Computed values

Formula & Symmetry & System & Theory & Remark & Result & experimental value \\
\hline
ZnInAlSe4 & I-4 & - & G₀W₀@r2SCAN & - & computed E$_{g}$ (G0W0) 2.92 eV & - \\
LaRhGe & #62 & (101)-oriented surface & r²SCAN & - & surface energy γ 1.03 J m⁻² & - \\
Cs$_{4}$CdZnO$_{4}$ & #23 & - & r²SCAN & - & computed bandgap energy 2.38 eV & - \\
LaCuSn & #194 & - & r²SCAN & - & mass density 7.06 g/cm3; signed distance to the hull of all other phases (positive above) -50 meV/atom; cohesive energy (E$_{coh}$) 4.36 eV atom⁻¹; Fermi-level density of states 0.17 per eV per atom & - \\
Na$_{2}$Pd$_{2}$Ag & #71 & (001)-oriented surface & r²SCAN & - & surface energy γ 0.46 J m⁻² & - \\
HfO2: polar orthorhombic HfO2 with 1 N, 1 Zr and 3 H added, and 1 Hf and 1 O removed, in charge state +2, structure cea280 & - & - & r²SCAN & - & energy change from the start -0.33 eV & - \\
Si: silicon with 1 As and 3 Si added, in charge state +2, structure 98cc52 & - & - & r²SCAN & - & energy change from the start -0.77 eV & - \\
gadolinium nickel borocarbide & #139 & (112)-oriented surface & learned potential, on a structure that it relaxed and DFT didn't & - & carbon adatom adsorption energy E$_{ad}$ predicted by an ML potential on its own relaxed structure 2.65 eV & - \\
YCuSe2 & P21/c & interstitial H & the study of a defect (r2SCAN, against HSE06's band edges) & - & ΔE$_{f}$ of the defect at midgap under optimal growth conditions for its formation 1.80 eV; defect formation energy of the +1 hydrogen interstitial at the valence band edge with respect to gaseous H$_{2}$ 1.06 eV & - \\
10^19 cm⁻³ Ga-doped germanium grown at a temperature of 900 °C & - & - & r2SCAN & in holes, at the solubility limit & log10 of the maximum achievable doping in cm⁻³ 20.94 & - \\
Ba$_{2}$CuO$_{2}$Br & #166 & - & r²SCAN & - & formation energy per atom -2.27 eV atom⁻¹ & - \\
defect chalcopyrite cadmium indium selenide & - & - & r2SCAN+rVV10 & - & mass density 5.46 g/cm3; signed distance to the hull of all other phases (positive above) -25 meV/atom; cohesive energy (E$_{coh}$) 3.20 eV atom⁻¹ & density = 5.54 g/cm³ (β) \\